DFT results

* triclinic Zr2YBaO5N (No. 1): r²SCAN formation energy per atom -3.27 eV/atom
* triclinic VMgCuCaSe4 (No. 1): r²SCAN formation energy per atom -1.25 eV/atom
* ZrTa5C2 (P-6m2): r²SCAN formation energy per atom -0.36 eV/atom
* CuFeO2 (Pna21): HSE formation energy per atom -1.18 eV/atom [observed: CuFeO2 (R-3m): formation enthalpy -127.3 kcal/mol (single crystal, 298 K)]